Calculated properties

When Mn5As (Cmmm) (on the lattice of Co5As) is calculated with r²SCAN (remark: doubtful), the lowest optical phonon at the zone centre (negative if imaginary) is 145.7 cm⁻¹.
We ran PET-MAD-S 1.6+D3(BJ) (machine-learned potential) on CsClF2 (C2/m) and found that its lowest optical phonon at the zone centre (negative if imaginary) is 86.67 cm⁻¹.
We ran PET-OMat-S (machine-learned potential) on NiZnGe (Imma) and found that its lowest optical phonon at the zone centre (negative if imaginary) is -90.24 cm⁻¹.
We ran r²SCAN on K3LuBr6 (R3) and found that its lowest optical phonon at the zone centre (negative if imaginary) is 38.92 cm⁻¹, its mean electronic relative permittivity is 2.620, its long-wavelength refractive index (mean over directions) is 1.619 and its birefringence (extraordinary less ordinary index) is -0.003.
When rhombohedral perovskite potassium niobate (+1.6% (11-20) biaxial strain) is calculated with PBEsol, the lowest optical phonon at the zone centre (negative if imaginary) is 162.9 cm⁻¹, the mean lattice thermal conductivity at 300 K is 7.351 W/(m K), the lattice thermal conductivity across the c axis at 300 K is 7.669 W/(m K), the lattice thermal conductivity along the c axis at 300 K is 6.713 W/(m K) and the mean lattice thermal conductivity at 300 K with a single isotope of each element is 7.388 W/(m K). Experimentally, unstrained KNbO3 (orthorhombic, Amm2) has a thermal conductivity of 4 W/(m K).
We ran MACE-MPA-0+D3(BJ) (machine-learned potential) on SnHfO4 (Pmmm) (cell parameters taken from SnGeO4) and found that its lowest optical phonon at the zone centre (negative if imaginary) is -144.9 cm⁻¹.
When FeNi2Ge (Fm-3m) is calculated with HSE06, the lowest optical phonon at the zone centre (negative if imaginary) is 154.1 cm⁻¹.
When BaLaCuS4 (I4mm) is calculated with PBEsol, the lowest optical phonon at the zone centre (negative if imaginary) is 69.16 cm⁻¹.
When Cd2Hg2ZnS5 (I-4m2) is calculated with PBEsol, the lowest optical phonon at the zone centre (negative if imaginary) is 27.08 cm⁻¹.
When InGa2Al3As4Sb2 (Cm) (ε_[100] = +3%, uniaxial) is calculated with PBEsol, the lowest optical phonon at the zone centre (negative if imaginary) is 41.71 cm⁻¹.
We ran PBEsol on Ni4Sn5Ge3 (P-43m) (+0.8% uniaxial strain along [001]) and found that its lowest optical phonon at the zone centre (negative if imaginary) is 56.55 cm⁻¹.
We ran HSE06 on BaSrLaRuO6 (R3) (ε_[11-20] = +1.5%, uniaxial) (remark: not the ground state) and found that its lowest optical phonon at the zone centre (negative if imaginary) is 65.03 cm⁻¹.